Simulation summary

compound & case & theory & remark & minimum pseudocubic lattice parameter [Å] & bpc (apc ≤ bpc ≤ cpc) [Å] & longest pseudocubic lattice parameter [Å] \\
\hline
monoclinic (P21/c) Hf0.5Zr0.5O2 with Ga on 6.25% of the cation sites and compensating vacancies on 1.56% of the O sites & clamped to the polar phase's (001) plane at +3% biaxial strain, in its own lowest orientation, one quasi-random Hf15Zr15Ga2O63 cell & r2SCAN & not checked against measurements & 5.102 & 5.189 & 5.422 \\
antipolar Pbca phase of HfO2 with 6.25% Sn substitution on the cation sublattice & zero external stress, random alloy modelled by one Hf30Sn2O64 SQS & r2SCAN & not checked against measurements & 5.006 & 5.062 & 5.227 \\
antipolar Pbca phase of ZrO2 with Zn substituted on 6.25% of the cation sites and 3.12% of the O sites vacant for charge compensation & zero external stress, random alloy modelled by one Zr30Zn2O62 SQS & r2SCAN+rVV10 & not checked against measurements & 5.038 & 5.110 & 5.219 \\
monoclinic (P21/c) ZrO2 with Ge on 6.25% of the cation sites & clamped to the polar phase's (001) plane at -3% biaxial strain, in its own lowest orientation, one quasi-random Zr30Ge2O64 cell & r2SCAN & not checked against measurements & 4.901 & 5.159 & 5.441 \\
orthorhombic antipolar polymorph of ZrO2 with Pbca symmetry & film constrained in plane to the (111) net of the polar phase, biaxially strained by -2%, in its own energetically favored orientation & r2SCAN & not checked against measurements & 5.016 & 5.063 & 5.234 \\
P42/nmc tetragonal Hf0.5Zr0.5O2 containing 9.38% cerium on the metal sites & zero external stress, random alloy modelled by one Zr15Hf14Ce3O64 SQS & r2SCAN & - & 5.109 & 5.116 & 5.237 \\
P21/c HfO2 & film constrained in plane to the (101) net of the polar phase, biaxially strained by +2%, in its own energetically favored orientation & r2SCAN & not checked against measurements & 4.996 & 5.119 & 5.130 \\
tetragonal P42/nmc ZrO2 with La substituting 6.25% of the cation sites and charge-compensating vacancies on 1.56% of the O sites & film constrained in plane to the (111) net of the polar phase, biaxially strained by +3%, own lowest-energy orientation, alloy modeled by one Zr30La2O63 SQS & r2SCAN & not checked against measurements; the tetragonal cell is distorted, and is tetragonal only on average & 5.185 & 5.197 & 5.319 \\
tetragonal (P42/nmc) HfO2 with Y on 12.5% of the cation sites and compensating vacancies on 3.12% of the O sites & clamped to the polar phase's (111) plane at 0% biaxial strain, in its own lowest orientation, one quasi-random Hf28Y4O62 cell & r2SCAN+rVV10 & not checked against measurements; the tetragonal cell is distorted, and is tetragonal only on average & 5.115 & 5.119 & 5.120 \\
polar orthorhombic (Pca21) ZrO2 with Y on 6.25% of the cation sites and compensating vacancies on 1.56% of the O sites & clamped to the polar phase's (001) plane at +1% biaxial strain, in its own lowest orientation, one quasi-random Zr30Y2O63 cell & PBEsol & not checked against measurements & 5.040 & 5.116 & 5.318 \\
tetragonal (P42/nmc) Hf0.5Zr0.5O2 with Zn on 3.12% of the cation sites and compensating vacancies on 1.56% of the O sites & clamped to the polar phase's (111) plane at -2% biaxial strain, in its own lowest orientation, one quasi-random Zr16Hf15ZnO63 cell & PBEsol & not checked against measurements; the tetragonal cell is distorted, and is tetragonal only on average & 5.069 & 5.084 & 5.222 \\
tetragonal P42/nmc Hf0.5Zr0.5O2 with Gd substituting 6.25% of the cation sites and charge-compensating vacancies on 1.56% of the O sites & film constrained in plane to the (001) net of the polar phase, biaxially strained by +1%, own lowest-energy orientation, alloy modeled by one Hf15Zr15Gd2O63 SQS & r2SCAN+rVV10 & not checked against measurements; the tetragonal cell is distorted, and is tetragonal only on average & 5.082 & 5.108 & 5.321 \\
tetragonal (P42/nmc) HfO2 with Eu on 6.25% of the cation sites and compensating vacancies on 1.56% of the O sites & stress-free, one quasi-random Hf30Eu2O63 cell & LDA & not checked against measurements; the tetragonal cell is distorted, and is tetragonal only on average & 5.042 & 5.050 & 5.091 \\
antipolar Pbca phase of Hf0.5Zr0.5O2 with Yb substituted on 6.25% of the cation sites and 1.56% of the O sites vacant for charge compensation & zero external stress, random alloy modelled by one Hf15Zr15Yb2O63 SQS & r2SCAN+rVV10 & not checked against measurements & 5.025 & 5.090 & 5.248 \\
antipolar Pbca phase of HfO2 with Al substituted on 6.25% of the cation sites and 1.56% of the O sites vacant for charge compensation & film constrained in plane to the (001) net of the polar phase, biaxially strained by +3%, own lowest-energy orientation, alloy modeled by one Hf30Al2O63 SQS & r2SCAN & not checked against measurements & 4.879 & 5.161 & 5.401 \\
polar Pca2₁ phase of HfO2 with 6.25 cat.% Si & film constrained in plane to the (001) net of the polar phase, biaxially strained by +1%, own lowest-energy orientation, alloy modeled by one Hf30Si2O64 SQS & r2SCAN+rVV10 & not checked against measurements & 4.964 & 5.037 & 5.323 \\
o-Hf0.5Zr0.5O2 (Pca2₁, polar) & film constrained in plane to the (111) net of the polar phase, biaxially strained by +3%, own lowest-energy orientation, alloy modeled by one Hf16Zr16O64 SQS & LDA & not checked against measurements & 5.061 & 5.061 & 5.266 \\
tetragonal P42/nmc Hf0.5Zr0.5O2 with Sc substituting 6.25% of the cation sites and charge-compensating vacancies on 1.56% of the O sites & film constrained in plane to the (111) net of the polar phase, biaxially strained by -3%, own lowest-energy orientation, alloy modeled by one Hf15Zr15Sc2O63 SQS & LDA & not checked against measurements; the tetragonal cell is distorted, and is tetragonal only on average & 5.066 & 5.072 & 5.181 \\
cation-anion co-doped m-HfO2 (P21/c), V on 6.25% of cation sites, N on 3.12% of anion sites & zero external stress, random alloy modelled by one Hf30V2O62N2 SQS & LDA & not checked against measurements & 5.043 & 5.117 & 5.210 \\
monoclinic (P21/c) ZrO2 with Al on 12.5% of the cation sites and compensating vacancies on 3.12% of the O sites & stress-free, one quasi-random Zr28Al4O62 cell & r2SCAN+rVV10 & not checked against measurements & 5.068 & 5.185 & 5.256 \\
P42/nmc tetragonal HfO2 containing 6.25% titanium on the metal sites & film constrained in plane to the (001) net of the polar phase, biaxially strained by 0%, own lowest-energy orientation, alloy modeled by one Hf30Ti2O64 SQS & LDA & not checked against measurements; the tetragonal cell is distorted, and is tetragonal only on average & 4.958 & 5.026 & 5.170 \\
Si-substituted tetragonal ZrO2 (P42/nmc) with a dopant cation fraction of 12.5% and dopant clustering on neighboring sites & no external stress, supercell composition Zr28Si4O64 & HSE06 & not checked against measurements; the tetragonal cell is distorted, and is tetragonal only on average & 5.039 & 5.062 & 5.181 \\
Sc-W co-doped m-HfO2 (P21/c), 6.25 cat% Sc and 3.12 cat% W & zero external stress, random alloy modelled by one Hf29Sc2WO64 SQS & LDA & not checked against measurements & 5.040 & 5.133 & 5.207 \\
tetragonal (P42/nmc) Hf0.5Zr0.5O2 co-doped with Al on 6.25% and Gd on 6.25% of the cation sites, with compensating vacancies on 3.12% of the O sites & zero external stress, random alloy modelled by one Hf14Zr14Al2Gd2O62 SQS & LDA & not checked against measurements; the tetragonal cell is distorted, and is tetragonal only on average & 5.047 & 5.051 & 5.096 \\